First-principles data

Formula; Case; Method; Remark; O-Hf bond distance [Å]; Surface–adsorbate O–Zn bond length [Å]
surface-hydroxylated m-HfO2(-111) (2.3 OH_t and 2.3 OH_br per nm²); "surface O atom (bonded to Hf, and to Zn of the adsorbate; 0.1 Å above the adsorbate-free surface's top heavy atom) beside the adsorbed product of the step O-H* + O-ZnEt* → (O)2Zn* + C2H6 (earlier: ZnEt2 binds at O-H and loses Et as C2H6), coverage 0.76 × 10¹⁴ cm⁻²"; r²SCAN+rVV10; the product may have lower forms; 1.99; 1.75